Simulation summary

1. IGZO (space group P2/m, No. 10), Co hopping between interstitial positions, with its cations ordered, path: the lowest for long-range travel along one line, charge +2: r²SCAN (remark: a rival form or path lies close; the supercell may bias an open shell's anisotropy; not checked against measurements) activation energy for migration under hydrostatic strain, volume change -1.5% 0.251 eV, activation energy for migration under hydrostatic strain, volume change +1.5% 0.285 eV, hopping barrier for (001) biaxial strain of -2% 0.425 eV, hopping barrier for (001) biaxial strain of +2% 0.130 eV, migration energy at -1% strain under uniaxial stress along [100] 0.320 eV, migration energy at +1% strain under uniaxial stress along [100] 0.222 eV
2. copper, Ru–vacancy pair moving on the Cu sublattice, path: the lowest for long-range travel: PBEsol (remark: a rival form or path lies close; this method missed its lab check) activation energy for migration under hydrostatic strain, volume change -1.5% 1.313 eV, activation energy for migration under hydrostatic strain, volume change +1.5% 1.310 eV, activation energy for migration in the most favorable orientation, (111) biaxial strain of -2% 1.242 eV, activation energy for migration in the most favorable orientation, (111) biaxial strain of +2% 1.227 eV, activation energy for migration in the most favorable orientation, uniaxially stressed along [100] to -1% strain 1.272 eV, activation energy for migration in the most favorable orientation, uniaxially stressed along [100] to +1% strain 1.237 eV
3. zinc-blende GaP (space group F-43m), Al migration by the interstitial mechanism, path: the lowest for long-range travel, charge +1: r²SCAN (remark: a rival form or path lies close; not checked against measurements) activation energy for migration under hydrostatic strain, volume change -1.5% 1.340 eV, activation energy for migration under hydrostatic strain, volume change +1.5% 1.295 eV, activation energy for migration in the most favorable orientation, (001) biaxial strain of -2% 1.322 eV, activation energy for migration in the most favorable orientation, (001) biaxial strain of +2% 1.253 eV, activation energy for migration in the most favorable orientation, uniaxially stressed along [110] to -1% strain 1.294 eV, activation energy for migration in the most favorable orientation, uniaxially stressed along [110] to +1% strain 1.272 eV
4. ruthenium, Re–vacancy pair moving on the Ru sublattice, path: the lowest for long-range travel: PBEsol (remark: a rival form or path lies close; this method missed its lab check) activation energy for migration under hydrostatic strain, volume change -1.5% 2.562 eV, activation energy for migration under hydrostatic strain, volume change +1.5% 2.397 eV, hopping barrier for (001) biaxial strain of -2% 2.608 eV, hopping barrier for (001) biaxial strain of +2% 2.280 eV, activation energy for migration in the most favorable orientation, uniaxially stressed along [100] to -1% strain 2.447 eV, activation energy for migration in the most favorable orientation, uniaxially stressed along [100] to +1% strain 2.415 eV
5. β-silicon nitride, Ag hopping between interstitial positions, path: the lowest for long-range travel along one line, charge +1: r²SCAN (remark: not checked against measurements) activation energy for migration under hydrostatic strain, volume change -1.5% 0.076 eV, activation energy for migration under hydrostatic strain, volume change +1.5% 0.073 eV, hopping barrier for (001) biaxial strain of -2% 0.091 eV, hopping barrier for (001) biaxial strain of +2% 0.061 eV, migration energy at -1% strain under uniaxial stress along [100] 0.076 eV, migration energy at +1% strain under uniaxial stress along [100] 0.072 eV
6. C54 TiSi2 (space group Fddd), F migration by the interstitial mechanism, path: the lowest for long-range travel along one line: PBEsol (remark: a rival form or path lies close; not checked against measurements) activation energy for migration under hydrostatic strain, volume change -1.5% 0.230 eV, activation energy for migration under hydrostatic strain, volume change +1.5% 0.237 eV, hopping barrier for (001) biaxial strain of -2% 0.177 eV, hopping barrier for (001) biaxial strain of +2% 0.284 eV, migration energy at -1% strain under uniaxial stress along [100] 0.189 eV, migration energy at +1% strain under uniaxial stress along [100] 0.279 eV
7. 4H-silicon carbide, P–vacancy pair moving on the Si sublattice, path: the lowest for long-range travel within one plane, charge +1: r²SCAN (remark: a change of spin could lower the barrier; a rival form or path lies close; not checked against measurements) activation energy for migration under hydrostatic strain, volume change -1.5% 5.728 eV, activation energy for migration under hydrostatic strain, volume change +1.5% 5.200 eV, hopping barrier for (001) biaxial strain of -2% 5.806 eV, hopping barrier for (001) biaxial strain of +2% 5.074 eV, activation energy for migration in the most favorable orientation, uniaxially stressed along [100] to -1% strain 5.448 eV, activation energy for migration in the most favorable orientation, uniaxially stressed along [100] to +1% strain 5.382 eV
8. hexagonal La2O3 (space group P-3m1), Hf migration by the interstitial mechanism, path: the lowest for long-range travel within one plane, charge +4: r²SCAN (remark: not checked against measurements) activation energy for migration under hydrostatic strain, volume change -1.5% 1.594 eV, activation energy for migration under hydrostatic strain, volume change +1.5% 1.459 eV, activation energy for migration in the most favorable orientation, uniaxially stressed along [100] to -1% strain 1.484 eV, activation energy for migration in the most favorable orientation, uniaxially stressed along [100] to +1% strain 1.457 eV
9. silver, Ru–vacancy pair moving on the Ag sublattice, path: the lowest for long-range travel: PBEsol (remark: a rival form or path lies close; this method missed its lab check) activation energy for migration under hydrostatic strain, volume change -1.5% 1.494 eV, activation energy for migration under hydrostatic strain, volume change +1.5% 1.414 eV, activation energy for migration in the most favorable orientation, (111) biaxial strain of -2% 1.522 eV, activation energy for migration in the most favorable orientation, (111) biaxial strain of +2% 1.380 eV, activation energy for migration in the most favorable orientation, uniaxially stressed along [100] to -1% strain 1.421 eV, activation energy for migration in the most favorable orientation, uniaxially stressed along [100] to +1% strain 1.377 eV
10. zinc-blende SiGe, H hopping between interstitial positions, an ordered alloy, path: the lowest for long-range travel, charge +1: r²SCAN (remark: not checked against measurements) activation energy for migration under hydrostatic strain, volume change -1.5% 0.584 eV, activation energy for migration under hydrostatic strain, volume change +1.5% 0.671 eV, activation energy for migration in the most favorable orientation, (001) biaxial strain of -2% 0.541 eV, activation energy for migration in the most favorable orientation, (001) biaxial strain of +2% 0.684 eV, activation energy for migration in the most favorable orientation, uniaxially stressed along [110] to -1% strain 0.617 eV, activation energy for migration in the most favorable orientation, uniaxially stressed along [110] to +1% strain 0.648 eV
11. cubic Sc2O3 (space group Ia-3), C migration by the interstitial mechanism, path: the lowest for long-range travel, charge +4: r²SCAN (remark: a rival form or path lies close; not checked against measurements) activation energy for migration under hydrostatic strain, volume change -1.5% 1.919 eV, activation energy for migration under hydrostatic strain, volume change +1.5% 1.956 eV, activation energy for migration in the most favorable orientation, (001) biaxial strain of -2% 1.780 eV, activation energy for migration in the most favorable orientation, (001) biaxial strain of +2% 1.757 eV, activation energy for migration in the most favorable orientation, uniaxially stressed along [110] to -1% strain 1.888 eV, activation energy for migration in the most favorable orientation, uniaxially stressed along [110] to +1% strain 1.934 eV
12. argutite (germanium dioxide), P hopping between interstitial positions, path: the lowest for long-range travel, charge +3: r²SCAN (remark: not checked against measurements) activation energy for migration under hydrostatic strain, volume change -1.5% 2.940 eV, activation energy for migration under hydrostatic strain, volume change +1.5% 2.968 eV, hopping barrier for (001) biaxial strain of -2% 2.845 eV, hopping barrier for (001) biaxial strain of +2% 3.057 eV, activation energy for migration in the most favorable orientation, uniaxially stressed along [100] to -1% strain 2.907 eV, activation energy for migration in the most favorable orientation, uniaxially stressed along [100] to +1% strain 2.938 eV
13. anatase titanium dioxide (space group I4$_1$/amd, No. 141), Zr hopping between interstitial positions, path: the lowest for long-range travel, charge +4: r²SCAN (remark: not checked against measurements) activation energy for migration under hydrostatic strain, volume change -1.5% 2.006 eV, activation energy for migration under hydrostatic strain, volume change +1.5% 2.109 eV, hopping barrier for (001) biaxial strain of -2% 1.979 eV, hopping barrier for (001) biaxial strain of +2% 2.113 eV, activation energy for migration in the most favorable orientation, uniaxially stressed along [100] to -1% strain 1.916 eV, activation energy for migration in the most favorable orientation, uniaxially stressed along [100] to +1% strain 1.959 eV
14. MnP-type nickel monosilicide, Nb–vacancy pair moving on the Ni sublattice, path: the lowest for long-range travel along one line: PBEsol (remark: a rival form or path lies close; not checked against measurements) activation energy for migration under hydrostatic strain, volume change -1.5% 2.052 eV, activation energy for migration under hydrostatic strain, volume change +1.5% 1.902 eV, hopping barrier for (001) biaxial strain of -2% 2.244 eV, hopping barrier for (001) biaxial strain of +2% 1.676 eV, migration energy at -1% strain under uniaxial stress along [100] 2.132 eV, migration energy at +1% strain under uniaxial stress along [100] 1.808 eV
15. aluminum nitride, Ta hopping between interstitial positions, path: the lowest for long-range travel within one plane, charge +2: r²SCAN (remark: the supercell may bias an open shell's anisotropy; not checked against measurements) activation energy for migration under hydrostatic strain, volume change -1.5% 1.564 eV, activation energy for migration under hydrostatic strain, volume change +1.5% 1.587 eV, hopping barrier for (001) biaxial strain of -2% 1.598 eV, hopping barrier for (001) biaxial strain of +2% 1.488 eV, activation energy for migration in the most favorable orientation, uniaxially stressed along [100] to -1% strain 1.543 eV, activation energy for migration in the most favorable orientation, uniaxially stressed along [100] to +1% strain 1.516 eV
16. Ni (space group Fm-3m), H migration by the interstitial mechanism, path: the lowest for long-range travel: RPBE (remark: this method missed its lab check) activation energy for migration under hydrostatic strain, volume change -1.5% 0.396 eV, activation energy for migration under hydrostatic strain, volume change +1.5% 0.356 eV, activation energy for migration in the most favorable orientation, (111) biaxial strain of -2% 0.387 eV, activation energy for migration in the most favorable orientation, (111) biaxial strain of +2% 0.286 eV, activation energy for migration in the most favorable orientation, uniaxially stressed along [100] to -1% strain 0.379 eV, activation energy for migration in the most favorable orientation, uniaxially stressed along [100] to +1% strain 0.371 eV
17. HZO (space group Pc, No. 7), Pd hopping between interstitial positions, an ordered alloy, path: the lowest for long-range travel along one line, charge +2: r²SCAN (remark: a rival form or path lies close; not checked against measurements) activation energy for migration under hydrostatic strain, volume change -1.5% 2.135 eV, activation energy for migration under hydrostatic strain, volume change +1.5% 1.920 eV, hopping barrier for (001) biaxial strain of -2% 2.197 eV, hopping barrier for (001) biaxial strain of +2% 1.942 eV, migration energy at -1% strain under uniaxial stress along [100] 2.049 eV, migration energy at +1% strain under uniaxial stress along [100] 2.007 eV
18. B1 zirconium nitride, Ta–vacancy pair moving on the Zr sublattice, path: the lowest for long-range travel: PBEsol (remark: a rival form or path lies close; not checked against measurements) activation energy for migration under hydrostatic strain, volume change -1.5% 4.765 eV, activation energy for migration under hydrostatic strain, volume change +1.5% 4.325 eV, activation energy for migration in the most favorable orientation, (001) biaxial strain of -2% 4.785 eV, activation energy for migration in the most favorable orientation, (001) biaxial strain of +2% 3.811 eV, activation energy for migration in the most favorable orientation, uniaxially stressed along [100] to -1% strain 4.516 eV, activation energy for migration in the most favorable orientation, uniaxially stressed along [100] to +1% strain 4.388 eV
19. gallium arsenide, Mn hopping between interstitial positions, path: the lowest for long-range travel, charge +2: r²SCAN (remark: this method missed its lab check) activation energy for migration under hydrostatic strain, volume change -1.5% 0.730 eV, activation energy for migration under hydrostatic strain, volume change +1.5% 0.679 eV, activation energy for migration in the most favorable orientation, (001) biaxial strain of -2% 0.740 eV, activation energy for migration in the most favorable orientation, (001) biaxial strain of +2% 0.663 eV, activation energy for migration in the most favorable orientation, uniaxially stressed along [110] to -1% strain 0.705 eV, activation energy for migration in the most favorable orientation, uniaxially stressed along [110] to +1% strain 0.688 eV
20. hafnium oxide (space group Pca2$_1$, No. 29), He hopping between interstitial positions, path: the lowest for long-range travel along one line, charge 0: r²SCAN (remark: a rival form or path lies close; not checked against measurements) activation energy for migration under hydrostatic strain, volume change -1.5% 1.524 eV, activation energy for migration under hydrostatic strain, volume change +1.5% 1.339 eV, hopping barrier for (001) biaxial strain of -2% 1.752 eV, hopping barrier for (001) biaxial strain of +2% 1.067 eV, migration energy at -1% strain under uniaxial stress along [100] 1.512 eV, migration energy at +1% strain under uniaxial stress along [100] 1.362 eV
21. diamond cubic Si (space group Fd-3m), Te migration by the vacancy mechanism, path: the lowest for long-range travel, on Si's site, paired with a vacancy of Si, charge 0: r²SCAN (remark: a change of spin could lower the barrier; this method missed its lab check) activation energy for migration under hydrostatic strain, volume change -1.5% 2.021 eV, activation energy for migration under hydrostatic strain, volume change +1.5% 2.188 eV, activation energy for migration in the most favorable orientation, (001) biaxial strain of -2% 1.890 eV, activation energy for migration in the most favorable orientation, (001) biaxial strain of +2% 2.248 eV, activation energy for migration in the most favorable orientation, uniaxially stressed along [110] to -1% strain 2.033 eV, activation energy for migration in the most favorable orientation, uniaxially stressed along [110] to +1% strain 2.100 eV
22. molybdenum, Ti–vacancy pair moving on the Mo sublattice, path: the lowest for long-range travel: PBEsol (remark: a rival form or path lies close; this method missed its lab check) activation energy for migration under hydrostatic strain, volume change -1.5% 1.389 eV, activation energy for migration under hydrostatic strain, volume change +1.5% 1.373 eV, activation energy for migration in the most favorable orientation, (110) biaxial strain of -2% 1.278 eV, activation energy for migration in the most favorable orientation, (110) biaxial strain of +2% 1.257 eV, activation energy for migration in the most favorable orientation, uniaxially stressed along [100] to -1% strain 1.373 eV, activation energy for migration in the most favorable orientation, uniaxially stressed along [100] to +1% strain 1.370 eV
23. hcp Co (space group P63/mmc), Co migration by the vacancy mechanism, path: a nearest-neighbour hop in the basal plane: RPBE (remark: this method missed its lab check) activation energy for migration under hydrostatic strain, volume change -1.5% 0.868 eV, activation energy for migration under hydrostatic strain, volume change +1.5% 0.808 eV, hopping barrier for (001) biaxial strain of -2% 0.883 eV, hopping barrier for (001) biaxial strain of +2% 0.765 eV, activation energy for migration in the most favorable orientation, uniaxially stressed along [100] to -1% strain 0.794 eV, activation energy for migration in the most favorable orientation, uniaxially stressed along [100] to +1% strain 0.801 eV
24. Al (space group Fm-3m), Pd migration by the vacancy mechanism, path: the lowest for long-range travel, on Al's site, paired with a vacancy of Al: PBEsol (remark: a rival form or path lies close; this method missed its lab check) activation energy for migration under hydrostatic strain, volume change -1.5% 0.969 eV, activation energy for migration under hydrostatic strain, volume change +1.5% 0.889 eV, activation energy for migration in the most favorable orientation, (111) biaxial strain of -2% 0.930 eV, activation energy for migration in the most favorable orientation, (111) biaxial strain of +2% 0.843 eV, activation energy for migration in the most favorable orientation, uniaxially stressed along [100] to -1% strain 0.940 eV, activation energy for migration in the most favorable orientation, uniaxially stressed along [100] to +1% strain 0.899 eV